Computed values

crystal, case, theory, remark, bond dissociation energy D_0 [eV]
dissociation of CrOBr2 into CrBr2 and O in the gas phase, -, ωB97M-V//ωB97X-D3(BJ), "not checked against measurements; unsure, as CCSD(T) disagrees", 4.33
vapor-phase Hf(NH2)4 splitting into neutral Hf(NH2)3 and NH2 fragments, -, CCSD(T)//ωB97X-D3(BJ), not checked against measurements, 4.55
dissociation of (CH2SiH3)2 into SiH3CHCH2SiH3 and H in the gas phase, "parent molecule: 1,4-disilabutane", PBE0-D3(BJ)//ωB97X-D3(BJ), not checked against measurements, 3.86
gas-phase dissociation HtBu-amd → CH3C(NH)NC(CH3)3 + tBu, "parent molecule: N,N'-di-tert-butylacetamidine", r2SCAN-D4//ωB97X-D3(BJ), not checked against measurements, 2.87
gas-phase dissociation ZrCpCl → ZrCl + Cp, -, CCSD(T)//ωB97X-D3(BJ), not checked against measurements; a ground state's spin is unsure, 5.22
the gas-phase dissociation BMe(OMe) → BMe + OCH3, -, r2SCAN-D4//ωB97X-D3(BJ), not checked against measurements, 4.87
the gas-phase dissociation Fe(PF3)3 → Fe(PF3)2 + PF3, -, PBE0-D3(BJ)//ωB97X-D3(BJ), not checked against measurements, 1.65
the gas-phase dissociation TaCl4(OSiH3) → TaCl4 + SiH3O, -, r2SCAN-D4//ωB97X-D3(BJ), not checked against measurements, 4.67
vapor-phase Sn(OAc)2 splitting into neutral Sn(OAc) and OAc fragments, -, B2GP-PLYP-D3(BJ)//ωB97X-D3(BJ), not checked against measurements, 4.18
dissociation of VOBr2 into VOBr and Br in the gas phase, -, ωB97M-V//ωB97X-D3(BJ), "not checked against measurements; unsure, as CCSD(T) disagrees", 3.13
dissociation of RhH(CO)2 into Rh(CO)2 and H in the gas phase, -, CCSD(T)//ωB97X-D3(BJ), not checked against measurements, 2.99
dissociation of GaHFCl into GaHF and Cl in the gas phase, -, PBE0-D3(BJ)//ωB97X-D3(BJ), not checked against measurements, 4.28
dissociation of SbFCl into SbF and Cl in the gas phase, -, PBE0-D3(BJ)//ωB97X-D3(BJ), not checked against measurements, 3.36
gas-phase dissociation GeMe3F → GeMe3 + F, -, ωB97M-V//ωB97X-D3(BJ), not checked against measurements, 5.76
gas-phase atomization of TiI to Ti + I, -, ωB97M-V//ωB97X-D3(BJ), "not checked against measurements; includes a large, rough spin-orbit shift; a ground state's spin is unsure", 2.84
dissociation of HCOCl into ClCO and H in the gas phase, -, B2GP-PLYP-D3(BJ)//ωB97X-D3(BJ), not checked against measurements, 3.78